Simulation summary

## PbSnS2 in C2/m, (010) surface, 16.4 Å film
HISS+SOC results
remark: doubtful: the cells may differ in a second way, such as a distortion that only some of them made, so their differences needn't come from the stated change
valence band maximum below the vacuum level: 4.9 eV

## Hg2Ca in P6/mmm, (11-20)-oriented surface, 9.8 Å thick
r²SCAN results
surface formation energy: 0.8 J m⁻²

## wurtzite CdSe in P63mc, Mn substituting for Cd, 1 in 18
r²SCAN+rVV10 results
net spin magnetisation per cell: 5 μB
largest local spin magnetic moment μ_spin: 4.436 μB

## Sc2SbTe in P4/mmm, (110)-oriented surface, 8.7 Å thick
BEEF-vdW results
remark: doubtful
DOS within ~0.2 eV of EF: 0.504 states/eV per atom

## Ni4SrP2, film, in (001) orientation,, around 9 Å in thickness, indices relative to the ordered structure's axes, outermost Sr exchanged for Ba
N12 results
DOS within ~0.2 eV of EF: 0.908 states/eV per atom

## rocksalt gallium telluride in Fm-3m, bismuth at the gallium position, 1/27 substitution
optB88-vdW results
remark: doubtful
DOS within ~0.4 eV of EF: 0.470 states/eV per atom

## AlCo2Ru in Fm-3m, (110)-oriented surface, 8.2 Å thick
r²SCAN results
remark: doubtful
WF: 4.8 eV

## Ga2Pt3Sr in P6/mmm, neutral antisite gallium on the platinum sublattice, 36-site supercell
PBEsol results
DOS within ~0.4 eV of EF: 0.333 states/eV per atom